crystal  functional  surface free energy [J m⁻²]  surface-clearing potential [eV]  mean surface stress ⟨f⟩ [N/m]  separation from the nearest phase boundary [eV]
P in Si(001) under +2% strain exposed to As at Δμ_As = −0.33 eV  VASP (PBE)  0.721  -0.836  1.74  0.50